We ran r2SCAN+rVV10 on the reaction GaCl3(g) → GaCl2* + Cl* (dissociative adsorption; GaCl2 goes to the N atom and Cl to the Al atom) at two top atoms that face each other across a trough (bare Al and bare N) on clean AlN (10-10) facet (1.23 nm² surface cell) (remark: other bonds change too) and found that its length of the new Ga-N bond in the product is 1.96 Å and its length of the new Cl-Al bond in the product is 2.39 Å.